freestanding Hf0.5Zr0.5O2 membrane with (101) faces and 8 cation layers, derived from the tetragonal P42/nmc polymorph, Miller indices referred to a 3.6 × 3.6 × 5.2 Å cell, alternating Hf and Zr planes, clean surface / r2SCAN+rVV10 (remark: not checked against measurements) / surface stress along the 7.16 Å cell edge (tensile positive): 5.64 N/m / tension-positive surface stress at right angles to the cell's 7.16 Å side: 4.77 N/m / absolute shear surface stress along the 7.16 Å lattice vector: 0.08 N/m